{"formula": "(001)-oriented silicon with a chemisorbed hydrogen adlayer (2×1 reconstruction)", "case": "reaction Si2Cl6(g) + H* → SiCl3* + SiHCl3(g) (exchange with a surface group; the two bonds swap partners) at a surface Ge atom next to Si, lateral cell size 2.36 nm²", "xc": "transition-state theory on r2SCAN+rVV10", "remark": "not checked against measurements; a lower path may exist", "log10 of the first-order rate constant in s⁻¹ for barrier crossing from the adsorbed state at 800 °C": 2.5, "log10 of the first-order rate constant in s⁻¹ for barrier crossing from the adsorbed state at 1000 °C": 4.2}
{"formula": "an O vacancy with added N near the interface of amorphous Al2O3 on amorphous InGaZnO4", "case": "2.5 Å into the amorphous InGaZnO4 from interface 2", "xc": "TASK", "remark": "one site in one model; includes a wider rearrangement of the stack; an unsure charge correction; the same calculation in HSE06 missed its lab check", "(+3/+2) charge transition level above the a-InGaZnO₄ VBM [eV]": 1.13}
{"formula": "Hf₀.₅Zr₀.₅O₂:Y (6.25 cat%) in the monoclinic P21/c phase with compensating V_O on 1.56% of sites", "case": "fully relaxed Hf₁₅Zr₁₅Y₂O₆₃ supercell, one special quasi-random structure", "xc": "r2SCAN", "remark": "not checked against measurements", "orientationally averaged ε∞": 4.61}
{"formula": "bare (1̄11)-oriented monoclinic HfO₂ surface", "case": "ordered monolayer of the sulfonic acid C18H38O3S (R-SO3H → RSO3* + H*, R = octadecyl, H* on a surface anion), molecular coverage 4.58 nm⁻², 2 per periodic cell", "xc": "r2SCAN+rVV10 on rev-vdW-DF2 geometries", "remark": "not checked against measurements", "reaction energy per molecule relative to the uncoated surface and gas-phase molecules (negative = favorable) [eV]": -4.06}
{"formula": "B in-diffusion saddle point at the (111)-oriented Cu surface", "case": "2.0 × 10¹⁴ B atoms/cm², between the preferred subsurface site in the top 2.15 Å and the preferred site 2.15–4.3 Å deep", "xc": "rev-vdW-DF2", "smaller of the two boron normal-mode frequencies transverse to the reaction path with the host immobilized [cm-1]": 469, "higher of the two B vibrational frequencies perpendicular to the path (host atoms fixed) [cm-1]": 613}
{"formula": "electron-induced loss of a singly charged chlorine cation from gas-phase ScCl₃(OH₂) leaving neutral ScCl₂(OH₂) and 2 free electrons", "xc": "PBE0-D3(BJ)//ωB97X-D3(BJ)", "remark": "not checked against measurements", "thermodynamic energy threshold E_thr at 0 K [eV]": 18.11}
{"formula": "interstitial H2O (molecular or as 2 OH) in low-density amorphous InGaZnO₄ (ρ = 5.53 g/cm³)", "case": "at a site beside a void where it rests at charge 0 as two hydroxyls, with O bonded to Zn at 1.96 Å, In at 2.22 Å, and O bonded to In at 2.23 Å, In at 2.23 Å, In at 2.57 Å", "xc": "HISS", "remark": "a learned potential made the glass; not checked against measurements, and a related check on crystals missed; one site in one model; includes a lasting rearrangement of the glass", "energy of two hydroxyls relative to the intact molecule [eV]": -0.70}
{"formula": "Al adatom on a free-standing 1T-SnS₂ monolayer with a nearest-neighbour S divacancy across the layer, one vacancy in the top and one in the bottom face", "xc": "HSE06+rVV10 on r2SCAN+rVV10 geometries", "remark": "not checked against measurements", "trans-sheet penetration energy barrier measured from the deepest adsorption or binding site [eV]": 1.70}
{"formula": "monoclinic ZrO₂", "sg": "P2₁/c", "case": "Au-for-Zr substitution (Au_Zr), most stable configuration of each charge state", "xc": "r2SCAN", "remark": "not checked against measurements", "defect relaxation volume in charge state +1 at EF = E_VBM [Å^3]": 0.6, "ΔV_rel (q = +1, EF = EC) [Å^3]": 0.7, "biaxial strain coefficient of the formation energy ((001) plane, tensile strain positive) in charge state +1, Fermi energy at the valence-band maximum [meV/%]": 96, "strain sensitivity of the charged-state formation energy at the VBM, q = +1, uniaxial tensile stress along [100], signed per unit tensile strain [meV/%]": 17}
{"formula": "a free-standing (01-12) film of 8 cation layers cut from α (corundum, R-3c) Al2O3", "case": "indexed on a 4.8 × 4.8 × 13.0 Å cell, with 1 H2O taken up on each face per 24 Å² cell", "xc": "r2SCAN on r2SCAN+rVV10 geometries", "remark": "the same calculation in r2SCAN+rVV10 missed its lab check", "surface energy σ (mean of both faces, relative to the crystal and free H2O at 0 K) [J/m2]": 0.9, "adsorption energy per H₂O relative to the bare film (negative if favorable) [eV]": -1.655}
{"formula": "amorphous phase of In-Ga-Zn-O with 1:1:4 cation stoichiometry", "case": "Zn atom (bonded to 4 O; 3.45 Å from the defect) at an O vacancy holding one H (charge -1; as H on metal; the missing O was bonded to 1 Ga and 3 Zn; nearest metals Ga at 1.7 Å, Zn at 2.0 Å, Zn at 2.5 Å, Zn at 2.6 Å and Zn at 3.3 Å)", "xc": "HSE06 on r2SCAN geometries", "remark": "such values missed their lab check; a learned potential made the glass; it may ionize in a larger cell; metals trap two of the electrons, and in HSE06 such forms are almost never as stable as charge +1; includes a lasting rearrangement of the glass", "⁶⁷Zn quadrupolar coupling constant C_Q [MHz]": 18.9}
{"formula": "Pca2_1 Hf₀.₅Zr₀.₅O₂ (111) slab in vacuum (5 cation layers)", "case": "polar axis along c, alternating Hf and Zr planes, 5 H₂O adsorbed per 45 Å² surface cell on each side", "xc": "r2SCAN+rVV10", "remark": "not checked against measurements; some molecules are loosely bound and turn easily; sensitive to the arrangement of H; the k-mesh can miss a band edge", "bulk-based EA of the positively polarized surface [eV]": 0.05, "electron affinity from the bulk CBM at the negative polar surface [eV]": 2.66}
{"formula": "solid Bi(OtBu)3", "case": "molecular solid, space group P63, 6 formula units in the primitive cell", "xc": "r2SCAN+rVV10//rev-vdW-DF2", "remark": "the same calculation in rev-vdW-DF2 missed its lab check on differences between like compounds", "energy of sublimation in the static-lattice approximation [kJ mol⁻¹]": 127.4, "enthalpy change on sublimation at 298 K [kJ mol⁻¹]": 122.5}
{"formula": "amorphous phase of In-Ga-Zn-O with 1:3:2 cation stoichiometry", "case": "Ga atom (bonded to 4 O; to 5 O without the defect; 2.34 Å from the defect) at an O vacancy holding one H (charge +1; as H on metal; the missing O was bonded to 1 In and 3 Ga; nearest metals Ga at 1.6 Å, Ga at 2.3 Å, In at 2.4 Å, Ga at 2.5 Å and Ga at 3.1 Å)", "xc": "LAK on r2SCAN geometries", "remark": "such values missed their lab check; a learned potential made the glass", "⁷¹Ga QCC (C_Q) [MHz]": -13.7}
{"formula": "Al(C2H5)3 adsorbed on Al-terminated RuAl(100) precovered with 15.8 O per nm²", "case": "1.07 nm² cell", "xc": "RPBE//rev-vdW-DF2", "remark": "the same calculation in rev-vdW-DF2 missed its lab check on clean surfaces; the surface itself rearranges; an adsorbed state may be short-lived; it may split as it lands; may include a further rebuilding of the surface", "adsorption energy, with more negative values meaning stronger binding [eV]": -0.72, "change in E_ads with respect to the pristine surface (positive = less strongly bound) [eV]": -0.42}
{"formula": "a-In-Zn-O (cation ratio In:Zn = 1:2)", "case": "O atom (bonded to 1 In and 3 Zn; 2.98 Å from the defect) at an O vacancy (charge +2; the missing O was bonded to 2 In and 2 Zn; nearest metals In at 2.2 Å, Zn at 2.3 Å, Zn at 2.4 Å, In at 2.6 Å and Zn at 3.4 Å)", "xc": "r2SCAN", "remark": "not checked against measurements; a learned potential made the glass; includes a lasting rearrangement of the glass; without the cell's charged background, about 0.2 eV higher per unit of positive charge; with the core hole its sign may differ", "O 1s binding energy shift in the initial-state approximation, relative to the O mean in the pristine film [eV]": 0.82, "initial-state contribution to the O 1s binding energy shift, referenced to the same atom with no defect present [eV]": 0.40}
{"formula": "cubic NiAl", "sg": "Pm3̄m", "case": "free-standing (110) nanofilm (thickness 1.82 nm), slab of 9 atomic layers, ordered O adlayer (8.6 atoms/nm²) on the top surface", "xc": "r2SCAN", "remark": "not checked against measurements", "E_ads per O atom (vs. ½ O₂, negative = exothermic, ZPE excluded) [eV]": -3.66}
{"formula": "SiH₄ adsorbed on the clean Ni(100) surface", "case": "coverage 1.04 per nm², reacted: split into SiH (on Ni) and 3 × H (on Ni), 3 Si-H bonds opened", "xc": "r2SCAN+rVV10", "nonlocal dispersion contribution to the adsorption energy [eV]": -0.31}
{"formula": "a-TiO₂ with an OH site density of 4.1 sites/nm²", "case": "reaction O-H* + HfCp(OMe)3 → O-Hf(C5H5)(OMe)2* + MeOH (HfCp(OMe)3 = (cyclopentadienyl)trimethoxohafnium), lateral cell area 1.46 nm², under 10 Pa of gas", "xc": "transition-state theory on optB88-vdW//r2SCAN+rVV10", "remark": "r2SCAN+rVV10 missed its lab check on sticking probabilities; one patch of a glass that a learned potential made; with estimated vibrations", "Arrhenius activation energy at 250 °C, relative to the adsorbed state [eV]": 0.28, "lg(k/s⁻¹) for the reaction starting from the adsorbed state, 250 °C": 10.1, "lg(k_rev/s⁻¹), T = 250 °C": 8.0, "log10 γ (γ = reaction probability per collision) at 250 °C": 0.0}
{"formula": "MoSi2", "sg": "I4/mmm", "case": "free-standing 1.17 nm thick (001) film, 9 atomic layers, both faces Si-terminated and cut 1.29 Å above the next Mo layer, with 9.7 H atoms/nm² adsorbed in an ordered layer on the top face, 300 K, current along [010]", "xc": "r2SCAN", "remark": "not checked against measurements", "ballistic conductance per unit width for a Fermi level shift of -0.2 eV [G₀/nm]": 5.59, "ballistic conductance per unit width for a Fermi level shift of -0.1 eV [G₀/nm]": 5.53, "ballistic conductance per unit width for a Fermi level shift of +0.1 eV [G₀/nm]": 5.12, "ballistic conductance per unit width for a Fermi level shift of +0.2 eV [G₀/nm]": 5.00}
{"formula": "IrAl(110)/FE-ZrO₂(001) (Pca2_1)/IrAl(110) junction at zero bias (short circuit)", "case": "single-domain film of 8 cation layers, sharp interfaces, IrAl (CsCl structure) strained to the film lattice, P relative to cubic fluorite", "xc": "r2SCAN+rVV10", "remark": "not checked against measurements; sensitive to the k-mesh", "electric displacement field (D) at the film midplane [μC/cm²]": 58.3}
{"formula": "gaseous Hf(MeCp)2", "case": "name: bis(methylcyclopentadienyl)hafnium", "xc": "ωB97X-D3(BJ)", "remark": "a ground state's spin is unsure", "net Hirshfeld charge on the Hf atom [e]": 0.24, "Hirshfeld charge on each methylcyclopentadienyl ligand [e]": -0.12, "integrated spin density on the Hf atom (Hirshfeld partitioning)": 1.50, "Hirshfeld spin population on each methylcyclopentadienyl ligand": 0.25}
{"formula": "amorphous SiO2 with 4.1 OH per nm²", "case": "reaction [C4H12NSi]* + Ru(C6H6)(chd) → [C4H12NSi]Ru(C6H6)* + chd (Ru(C6H6)(chd) = (benzene)(1,3-cyclohexadiene)ruthenium) at a full inhibitor layer of bis(dimethylamino)dimethylsilane (bound by SiMe2(NMe2)2 + H* → SiC4H12N* + C2H7N; 2.1 per nm²), less one molecule per cell,, 1.45 nm² cell, gas at 10 Pa", "xc": "transition-state theory on ωB97M-V//r2SCAN+rVV10", "remark": "not checked against measurements; a spectator ligand has slipped on or left its metal; an unconfirmed saddle; one patch of a glass that a learned potential made; the reference layer relaxed to a lower form; the slab has a lower form; with estimated vibrations", "base-10 logarithm of the per-site net rate in s⁻¹ at 150 °C, assuming no competing reactions": -25.6, "base-10 logarithm of the per-site net rate in s⁻¹ at 250 °C, assuming no competing reactions": -21.0, "base-10 logarithm of the per-site net rate in s⁻¹ at 350 °C, assuming no competing reactions": -17.8}
{"formula": "loss of a C atom from COH* to the Al/Co-terminated CoAl(110) surface, leaving OH* + C*", "xc": "harmonic transition-state theory on optB88-vdW//rev-vdW-DF2", "remark": "the same calculation in rev-vdW-DF2 missed its lab check on barriers", "200 °C forward rate constant, log10(k/s⁻¹)": 3.7, "300 °C forward rate constant, log10(k/s⁻¹)": 5.3, "400 °C forward rate constant, log10(k/s⁻¹)": 6.4, "log10 of the backward rate constant in site⁻¹ s⁻¹ at 300 °C and unit coverages": 3.0}
{"formula": "interstitial hydrogen atom at the commensurate interface between tetragonal WSi₂(110) and the Ta-terminated (0001) surface of WC-type TaN", "case": "one solute atom per 0.71 nm², with TaN strained 3.1% and 2.3% to fit a 4:9 surface-cell match at 0.2° rotation", "xc": "RPBE", "remark": "not checked against measurements; an idealized interface, with no sites tried inside the TaN", "segregation energy of the most favorable segregation site, with respect to an interstitial site in bulk WSi₂ (negative for binding) [eV]": -1.38}
{"formula": "4H-SiC", "case": "complex formed by a S-for-C substitution and H in an interstitial position (S_C–Hᵢ), 4H polytype, charge +1, Cs symmetry, local vibrational mode: the 2nd highest of 3", "xc": "HSE06 at r2SCAN's lattice", "harmonic frequency [cm-1]": 1444}
{"formula": "an isolated pair of neutral Ti and Hg atoms", "case": "lowest electronic state found, relative to the separate atoms", "xc": "scalar-relativistic PBE0", "remark": "not checked against measurements", "interaction energy at a separation of 0.7 Å [eV]": 738.6, "interaction energy at a separation of 0.8 Å [eV]": 436.0, "interaction energy at a separation of 0.9 Å [eV]": 268.0, "interaction energy at a separation of 1 Å [eV]": 170.1, "interaction energy at a separation of 1.1 Å [eV]": 110.4, "interaction energy at a separation of 1.2 Å [eV]": 72.89}
{"formula": "cubic Rh", "sg": "Fm3̄m", "case": "Os solute substituting for Rh at the edge dislocation with Burgers vector 1/2⟨110⟩, 1/2⟨110⟩(111) slip system, dislocation line along ⟨112⟩, one defect every 9.3 Å along the dislocation", "xc": "r2SCAN on PBEsol geometries", "remark": "this method missed its lab check in other metals", "defect–dislocation binding energy, positive for attraction [eV]": 0.02}
{"formula": "RuOF* → RuF* + O* on Ru(0001) with 3.9 × 10¹⁴ O atoms/cm² present beforehand", "case": "lateral cell area: 1.02 nm²", "xc": "harmonic transition-state theory on r2SCAN+rVV10//rev-vdW-DF2", "remark": "the same calculation in rev-vdW-DF2 missed its lab check on clean surfaces' barriers", "200 °C forward rate constant, log10(k/s⁻¹)": 9.2, "300 °C forward rate constant, log10(k/s⁻¹)": 9.9, "400 °C forward rate constant, log10(k/s⁻¹)": 10.3, "log10 of the backward rate constant in site⁻¹ s⁻¹ at 300 °C and unit coverages": 7.7}
{"formula": "Sn_Pt in PtSi(011) (Si-terminated, site depth 4.0 Å)", "case": "lattice parameters b < a < c", "xc": "RPBE on rescaled rev-vdW-DF2 geometries", "remark": "the same calculation in rev-vdW-DF2 missed its lab check on pure metals; metastable, as a structure with a displaced host atom lies lower", "E_sub (Sn replacing Pt, solid α-Sn and solid Pt references) [eV]": 3.80}
{"formula": "gaseous [Mo(NMe2)5]2", "xc": "r2SCAN-D4//PBE0-D3(BJ)", "remark": "a ground state's spin is unsure", "broken-symmetry singlet–triplet energy difference, E(BS singlet) − E(triplet) [kJ mol⁻¹]": 0.0}
{"formula": "NH₂/H-terminated Si(100)-(2×1) (one of each per dimer, all NH₂ on the same side of the dimer row)", "case": "surface N atom (bonded to 3 H and Si; donating an H bond to Cl, donating an H bond to N; level with the adsorbate-free surface's top heavy atom) beside reacted HCl (split into Cl (with no bond to the surface) and H (on N)), 0.85 nm⁻² coverage", "xc": "r2SCAN on r2SCAN+rVV10 geometries", "remark": "other products may be lower", "Bader charge on N in the ground state [e]": -1.54, "Bader atomic charge q(N) in the core-hole final state, hole charge counted [e]": -1.42}